Simulation summary

When ZnCuSn2O6 in R3 is calculated with MACE-MPA-0 (machine-learned potential), the Voigt–Reuss–Hill shear modulus is 48.15 GPa, the VRH-averaged elastic modulus E is 132.0 GPa, the elastic tensor component C11 is 259.3 GPa, the elastic tensor component C12 is 153.3 GPa, the elastic tensor component C13 is 120.5 GPa and the elastic tensor component C33 is 232.7 GPa. When RbKC2 in P-1 is calculated with PET-OMAD-S (machine-learned potential), the Voigt–Reuss–Hill shear modulus is 7.18 GPa, the VRH-averaged elastic modulus E is 18.74 GPa, the highest Γ-point phonon frequency of the simulation cell is 1839 cm⁻¹, the relative energy E_rel (reference: Pmmn ordering) is 20.13 meV/atom, the Poisson's ratio (Hill) is 0.304 and the longitudinal wave speed cL in a polycrystal is 3.333 km s⁻¹.